OSe3Si2 in C2, monoclinic; r²SCAN (remark: doubtful: the cell and its end members may not have kept one structure); alloy formation enthalpy from the I-42d parent compounds SiO2 and SiSe2: 110.8 meV atom⁻¹